Calculated properties

## monoclinic Ba2N2Br [No. 15], -2.4% strain applied along the [100] axis
DFT (r2SCAN) results
calculated bandgap energy: 0.0 eV